1. gaseous Mn(EtCp)(OH)⁻, quintet, anion of: (ethylcyclopentadienyl)(hydroxo)manganese: PBE0-D3(BJ)//ωB97X-D3(BJ) electronic energy difference E(septet) − E(quintet) 0.17 eV